Simulation summary

Q: What does r²SCAN give for CuSc₂Y [Pnma]?
A: The principal component of the electric field gradient at the copper site is 6.01 ×10²¹ V/m², the EFG asymmetry (Cu) is 0.15, the size of the Cu NMR quadrupolar coupling C_Q is 32.0 MHz and the maximum copper nuclear quadrupole resonance (NQR) frequency is 16.0 MHz.

Q: What does HSE06 give for C₅H₂₂B₁₁NSn [P1̄]?
A: The theoretical band gap is 4.52 eV.

Q: What does r²SCAN give for Ni₂Ca₂Ge₃ [Cmcm]?
A: The theoretical band gap is 0.00 eV.

Q: What does r²SCAN give for MgY₁₄La [Amm2]?
A: The ΔH_f is 0.06 eV atom⁻¹.